compound, symmetry, system, functional, electronic density of states near the Fermi level (within about 0.4 eV) [states/eV per atom]
Ir2PdSi2, P4/mbm, "neutral silicon vacancy defect, 40-atom supercell", PBEsol, 0.396
HfRh4Ga3, P4/mmm, "zinc substituting for gallium (site 2 of 3), 1 out of 12", PBEsol, 0.343